Computed values

Q: What does M08-HX give for Ba₂Ag₂ZnO₂Te₂ (I4/mmm, #139) (on the lattice of Ba2Ag2ZnO2Se2)?
A: The calculated Eg (direct) is 4.461 eV.